Calculated properties

compound	symmetry	case	functional	electronic density of states near the Fermi level (within about 0.2 eV) [states/eV per atom]
orthorhombic TaNbCTe	Imm2	(100) surface plane, 9.6 Å thick	vdW-DF-cx	0.501